{"compound": "Li₂CdSiS₂Se₂", "space_group": "Cc, #9", "method": "DFT-PBEsol", "conduction-band effective mass [m0]": 0.22}
{"compound": "CsPbCO₃H", "space_group": "P6̄m2, #187", "system": "at 1.5 GPa", "method": "DFT-r2SCAN", "dilatation ΔV/V [%]": -3.215}
{"compound": "MnTiCl₆", "space_group": "R3̄, #148", "method": "HSE06+BSE", "ground-state direct-exciton binding energy [eV]": 0.665, "energy of the first bright exciton [eV]": 2.246, "onset of the high-absorption region (α ≥ 10/μm) [eV]": 2.177}
{"compound": "Zn₇CuO₈", "space_group": "P4/mmm, #123", "system": "+2% biaxial strain in the (110) plane", "method": "r2SCAN+rVV10", "net magnetic moment μ [Bohr magnetons per atom]": 0.06}
{"compound": "SmPd₃B", "space_group": "Pm3̄m, #221", "method": "DFT-r2SCAN", "net magnetic moment μ [Bohr magnetons per atom]": 1.13}
{"compound": "Ag2CoSnS4", "space_group": "I-4", "method": "HSEsol", "net magnetic moment μ [Bohr magnetons per atom]": 0.00}
{"compound": "RuFe₂ZnC", "space_group": "P4/mmm, #123", "system": "+2.4% uniaxial strain along [001]", "method": "DFT-PBEsol", "net magnetic moment μ [Bohr magnetons per atom]": 0.77}
{"compound": "TaNb₂Si₂", "space_group": "P4/mbm, #127", "method": "DFT-PBEsol", "atomic volume [A^3/atom]": 15.5}